| formula | case | theory | remark | isotropic ⁶⁹Ga hyperfine coupling [MHz] | principal ⁶⁹Ga hyperfine value (smallest in size) [MHz] | principal ⁶⁹Ga hyperfine value (middle in size) [MHz] | principal ⁶⁹Ga hyperfine value (largest in size) [MHz] |
|---|---|---|---|---|---|---|---|
| a-Ga2O3 | Ga atom (neighbours O at 1.78, 1.86, 1.87 and 1.89 Å; nearest metal Ga at 3.14 Å; 6.7 Å from the defect) at an O vacancy holding one H (charge 0; as H on metal; the missing O was bonded to 3 Ga; nearest metals Ga at 1.7 Å, Ga at 1.8 Å, Ga at 2.4 Å, Ga at 3.0 Å and Ga at 3.2 Å) | HSE06 on r2SCAN geometries | not checked against measurements; a learned potential made the glass; this method's Ga and In couplings were 30 to 70% too small in two measured radicals; the isotropic part lacks core polarization; this form is never the stable one in HSE06 | 30.0 | 26.5 | 27.0 | 36.5 |
| amorphous Ga-Zn oxide (Ga:Zn = 2:1) | Ga atom (neighbours O at 1.85, 1.88, 1.89 and 1.96 Å; H at 1.88 and 2.13 Å; nearest metal Ga at 2.98 Å; 1.88 Å from the defect) at an O vacancy holding two H (charge +1; as two H on metals; the missing O was bonded to 2 Ga and 1 Zn; nearest metals Zn at 1.8 Å, Ga at 1.9 Å, Ga at 2.2 Å, Ga at 3.0 Å and Ga at 3.3 Å) | r²SCAN | a learned potential made the glass; the structure isn't a minimum in HSE06; this method's Ga and In couplings were 30 to 70% too small in two measured radicals; the isotropic part lacks core polarization; this form is never the stable one in HSE06 | -50.6 | -34.9 | -58.2 | -58.7 |
| amorphous Ga-Zn oxide (Ga:Zn = 1:1) | Ga atom (neighbours O at 1.83, 1.83 and 1.86 Å; nearest metal Ga at 2.83 Å; 4.89 Å from the defect) with the most spin in its sphere at an O vacancy holding one H (charge 0; as H on metal; the missing O was bonded to 2 Ga and 1 Zn; nearest metals Zn at 1.9 Å, Ga at 1.9 Å, Ga at 2.3 Å, Zn at 3.3 Å and Ga at 3.3 Å) | HSE06 on r2SCAN geometries | not checked against measurements; a learned potential made the glass; this method's Ga and In couplings were 30 to 70% too small in two measured radicals; the isotropic part lacks core polarization; this form is never the stable one in HSE06 | 1026 | 959 | 962 | 1158 |
| amorphous InGaZnO4 | Ga atom (neighbours O at 1.82, 1.85, 1.86 and 1.88 Å; nearest metal Ga at 2.85 Å; 4.36 Å from the defect) at an O vacancy (charge +1; the missing O was bonded to 1 In, 1 Ga and 1 Zn; nearest metals Ga at 1.8 Å, In at 2.1 Å, Zn at 2.7 Å, Zn at 3.0 Å and Ga at 3.4 Å) | r²SCAN | not checked against measurements; a learned potential made the glass; this method's Ga and In couplings were 30 to 70% too small in two measured radicals; the isotropic part lacks core polarization; this form is never the stable one in HSE06 | 83.4 | 79.4 | 80.2 | 90.8 |
| a-Ga-Zn-O (cation ratio Ga:Zn = 5:1) | Ga atom (neighbours O at 1.84, 1.86, 1.86 and 1.97 Å; nearest metal Ga at 2.85 Å; 4.83 Å from the defect) at an O vacancy (charge +1; the missing O was bonded to 3 Ga; nearest metals Ga at 1.8 Å, Ga at 2.1 Å, Ga at 2.6 Å, Ga at 3.1 Å and Ga at 3.1 Å) | HSE06 on r2SCAN geometries | not checked against measurements; a learned potential made the glass; this method's Ga and In couplings were 30 to 70% too small in two measured radicals; the isotropic part lacks core polarization; this form is never the stable one in HSE06 | 17.4 | 15.6 | 16.1 | 20.5 |
| amorphous In-Ga-Zn oxide (In:Ga:Zn = 1:3:2) | Ga atom (neighbours O at 1.85, 1.88, 1.88 and 1.94 Å; nearest metal Ga at 2.89 Å; 2.43 Å from the defect) at interstitial H (charge 0; as H on metal; nearest metals Zn at 1.8 Å, Ga at 2.4 Å, Ga at 2.6 Å, Ga at 3.1 Å and Ga at 3.3 Å) | LAK on r2SCAN geometries | a learned potential made the glass; the isotropic part lacks core polarization; this form is never the stable one in HSE06 | -42.5 | -38.9 | -44.0 | -44.6 |
| In-Ga-Zn oxide (amorphous, 1:4:1 metal atomic ratio) | Ga atom (neighbours O at 1.81, 1.88, 1.90 and 1.95 Å; nearest metal Ga at 2.75 Å; 2.08 Å from the defect) at an O vacancy (charge +1; the missing O was bonded to 3 Ga; nearest metals Ga at 1.7 Å, Ga at 2.0 Å, Ga at 2.1 Å, Ga at 2.8 Å and Ga at 3.4 Å) | HSE06 on r2SCAN geometries | not checked against measurements; a learned potential made the glass; this method's Ga and In couplings were 30 to 70% too small in two measured radicals; the isotropic part lacks core polarization; this form is never the stable one in HSE06 | 75.3 | 67.6 | 69.6 | 88.8 |